According to PBE+D3(BJ), a sheet of WSSe (180°-twisted bilayer with Se in the hollow position) (remark: doubtful) has an ionisation energy of 5.69 eV. According to GGA-PBE, CoIrAl2 [P4/mmm] has a mean density of states in a window of roughly ±0.4 eV centred on EF of 0.345 states/eV per atom.